Computed values

Calculations on a neutral vacant indium site in Ta4InC2As [P-6m2, No. 187] (32-atom cell, from the pure elements) with r2SCAN-L (remark: doubtful: it includes the strain energy of another functional's geometry) yield an energy of formation of 1.83 eV. Calculations on lunar caustic [P2_12_12, No. 18] with hybrid DFT (HSE06) yield a computed Eg of 4.01 eV.